Task: estimate the r2SCAN on r2SCAN+rVV10 geometries result for a surface O atom (bonded to H and Si, and to Ni of the adsorbate; donating an H bond to O; 0.3 Å below the adsorbate-free surface's top heavy atom) beside the adsorbed product of the step Ni(CO)4 → Ni(CO)3* + CO on SiO$_2$(101) (α-cristobalite, single SiOH: 4.9 nm⁻²) (at a coverage of 0.61/nm²) (remark: the product may have lower forms).
Answer: net Bader charge of the oxygen atom in the ground state -1.47 e and Bader charge of O with the core hole (hole charge included) -0.90 e

Q: What does r2SCAN meta-GGA give for the Si$_{\mathrm{Zr}}$–Ta$_{\mathrm{Zr}}$ center in baddeleyite (ZrO$_2$) (in the q = +1 charge state)?
A: The average Bader charge of 2 O atoms 1.6 Å from the defect center is -1.26 e, the Bader effective charge of an individual O atom at a distance of 2.0 Å from the defect center is -1.50 e, the average Bader charge of 2 O atoms 2.4 Å from the defect center is -1.50 e, the Bader effective charge of an individual O atom at a distance of 2.7 Å from the defect center is -1.33 e, the Bader effective charge of an individual O atom at a distance of 2.8 Å from the defect center is -1.33 e and the Bader effective charge of an individual Zr atom at a distance of 2.9 Å from the defect center is 2.68 e.